Computed values

formula; symmetry; system; functional; remark; surface energy [J/m²]
lanthanum diselenide (LaSe2); P2_1/c, #14; (10-2) surface plane; r²SCAN; -; 0.60
BiMn2O6(11-22) slab; P-31m, #162; -; r²SCAN; -; 0.81
K2Nb5O9(100) slab; P4/mmm, #123; -; r²SCAN; -; 1.13
AsRuTe(100) slab; P2_1/c, #14; -; r²SCAN; -; 0.87
CuHo5S4(101) slab; C2/m, #12; -; r²SCAN; -; 0.82
YCu4Zn8; I4/mmm; (001) surface; r²SCAN; -; 1.37
GeMn2Pt5(201) slab; Pbam, #55; -; r2SCAN+rVV10; -; 1.81
LaPtAu2; C2/c; (010) surface; r²SCAN; -; 0.93
Pd3V(211) slab; Pm-3m, #221; -; r²SCAN; -; 1.83
RhPdSn; Pnma; (201) surface; r²SCAN; -; 1.41
AsBePSi(010) slab; Cc, #9; -; r²SCAN; -; 1.09
dipotassium tritelluride (K2Te3); Cmc2_1, #36; (010) surface plane; r2SCAN+rVV10; -; 0.29
Y2MgGa2; P4/mbm; (100) surface; r²SCAN; -; 1.33
YFe5B2; Immm; (001) surface; r²SCAN; -; 2.33
AlO3V(01-12) slab; R-3, #148; -; r²SCAN; -; 1.52
Bi3Se2S; P-3m1; (0001) surface; r2SCAN+rVV10; -; 0.15
NaCl-type protactinium mononitride(111) slab; -; -; r²SCAN; -; 2.23
Al2Ca3O12Si3(100) slab; Ia-3d, #230; -; r²SCAN; may be polar; 1.83
BCoFe(100) slab; Fmmm, #69; -; r²SCAN; -; 2.73
paraelectric strontium bismuth tantalum oxide(105) slab; I4/mmm, #139; -; r2SCAN+rVV10; perhaps lowered by a distortion; 1.42
F6LiRu(11-23) slab; R-3, #148; -; r²SCAN; -; 0.23
BaSb2Zn2(011) slab; Pnma, #62; -; r²SCAN; -; 0.53
FeMn7(211) slab; Fm-3m, #225; -; r²SCAN; -; 2.01
scandium digermanate (Sc2Ge2O7); P-1, #2; (001) surface plane; r²SCAN; -; 0.73
As2InSe6(11-2) slab; C2/c, #15; -; r2SCAN+rVV10; -; 0.19
FeCo3Al2; P-3m1; (01-12) surface; r2SCAN+rVV10; -; 2.68
Pd5Te6(130) slab; C2/m, #12; -; r2SCAN+rVV10; perhaps lowered by a distortion; 0.53
O2Zr3(0001) slab; R-3c, #167; -; r²SCAN; -; 1.76
La2MgO12Sr2Ti3(010) slab; P1, #1; -; r²SCAN; -; 1.31
AlBN2Ti4(0001) slab; P6_3/mmc, #194; -; r²SCAN; -; 2.34
F5Hg2Si(10-1) slab; P2_1/m, #11; -; r2SCAN+rVV10; -; 0.19
GeMn3Sn2(30-31) slab; P6/mmm, #191; -; r²SCAN; -; 0.93